DFT results

[HSE06] (0 0 1)-oriented monoclinic Hf2Y2N3 surface (No. 12), 10.9 Å film: theoretical bandgap = 0.00 eV
[HSE06] M-type gadolinium tantalate: maximum local spin moment = 6.843 Bohr magnetons
[PBEsol] CuPd2Mg, film, in (110) orientation,, about 11 Å thick, with Mn for the outermost Cu: E_vac − EF = 4.38 eV
[HISS] orthorhombic AuGdBaSe3 (No. 63), neutral vacant Au site, 36-atom cell: total spin moment ms of the cell = 41 Bohr magnetons, maximum local spin moment = 7.023 Bohr magnetons
[r2SCAN] Sc3Mn2PdGe3 (Amm2) (remark: not the ground state): net magnetization = 0.85 μB/atom
[HSE06+D3] monoclinic GaInAl4Se6 (No. 8): atomic volume = 26.0 A^3/atom
[HSE06] (1 1 0)-oriented orthorhombic Pt2WGe3 surface (No. 26), 10.1 Å film: average DOS within approximately ±0.2 eV of the Fermi level = 0.287 states/eV per atom
[r2SCAN] FePt3Cu4 (P-1): average DOS within approximately ±0.4 eV of the Fermi level = 0.502 states/eV per atom, electron spin polarization in an energy window around EF = -35.75 %, maximum local spin moment = 3.256 Bohr magnetons
[PBEsol] (0001)-oriented rhombohedral Al2Ag4Mg surface (No. 166), 20.8 Å film: E_vac − EF = 4.02 eV
[PBEsol] HfNb2Mo (P4/mmm): Debye temperature ΘD from the average sound velocity = 282.9 K
[r2SCAN] monoclinic ordered Cd0.5Zn0.5O (No. 8), neutral vacant Cd site (site 2 of 4), 32-atom cell: theoretical widest gap in the density of states around EF = 0.541 eV, theoretical E_gap (HOMO-LUMO) = 0.000 eV
[r2SCAN] (10-11)-oriented hexagonal aluminum diboride surface (No. 191), 14.2 Å film: average DOS within approximately ±0.2 eV of the Fermi level = 0.079 states/eV per atom
[HSE06] Na3H2I, film, in (100) orientation,, about 9 Å thick (on the ordered crystal's own axes): theoretical bandgap = 4.43 eV
[PBEsol] (1 0 0)-oriented tetragonal ordered SnSi1.5Ge1.5C surface (No. 119), 7.5 Å film: average DOS within approximately ±0.2 eV of the Fermi level = 0.302 states/eV per atom
[GW (G0W0@r2SCAN)] KAuTe2 (P4/mbm), As substituting for Te, 1 in 16: theoretical widest gap in the density of states around EF = 1.023 eV, theoretical E_gap (HOMO-LUMO) = 1.023 eV
[N12] LiBa2RuO6 (Fm-3m), Ag substituting for Li, 1 in 4: average DOS within approximately ±0.4 eV of the Fermi level = 0.567 states/eV per atom, electron spin polarization in an energy window around EF = 34.27 %, total spin moment ms of the cell = 4.503 Bohr magnetons, maximum local spin moment = 0.657 Bohr magnetons
[PBEsol] orthorhombic Al5GaPAs5 (No. 25), neutral vacant As site (site 4 of 5), 24-atom cell, from the pure elements: formation enthalpy = 3.59 eV
[PBEsol] beta-cristobalite silica (No. 122), substitutional Bi on the Si site, 12.5% Bi: total spin moment ms of the cell = 1 Bohr magnetons, maximum local spin moment = 0.156 Bohr magnetons
[PBEsol] Mg2Au2Ag (P4/mbm), Li substituting for Ag, 1 in 8: average DOS within approximately ±0.4 eV of the Fermi level = 0.304 states/eV per atom
[HSE06] rock-salt hafnium nitride: average DOS within approximately ±0.4 eV of the Fermi level = 0.249 states/eV per atom
[HSE06] rhombohedral LaGaO3 (R-3c): theoretical widest gap in the density of states around EF = 5.496 eV, theoretical E_gap (HOMO-LUMO) = 5.496 eV [expt.: LaGaO3 (orthorhombic perovskite, Pnma): band gap 4.4 eV]
[r2SCAN+D3(BJ)] monoclinic W3Se2S3Te (No. 8): hole conductivity effective mass (directional harmonic mean) = 0.816 mₑ, formation energy referenced to the Cm phases of W3Se5Te and W3S5Te = -3.076 meV/atom
[r2SCAN] monoclinic Zn2Sr2As3 (No. 12), substitutional Al on the Zn site (site 1 of 2), 1 in 12: unit-cell parameter a = 16.21 Å, unit cell dimension b = 4.287 Å, cell length c = 11.99 Å, average nearest-neighbor distance at the 4-coordinate dopant site = 2.513 Å, change in cell volume per atom = 0.374 %
[LDA] (1 0 0)-oriented monoclinic MnV10 surface (No. 12), 20.6 Å film: theoretical bandgap = 0.00 eV